Computed values

PBEsol ΔSCF on r²SCAN+rVV10 geometries run on monoclinic ZrO2(-111) hydroxylated to 4.5 bridged OH groups/nm², surface Zr atom (bonded to 6 O, and to N of the adsorbate; 1.5 Å below the adsorbate-free surface's top heavy atom) beside intact adsorbed NMe3, adsorbate coverage of 0.75 per nm² (remark: its lab check passed, but had no case like this; its calibration, in a metal, may not carry over; less sure for a transition metal in a compound) finished: core-level Zr 3d5/2 binding energy (from the vacuum level of the adsorbate-free surface, calibrated to one measured line) = 185.59 eV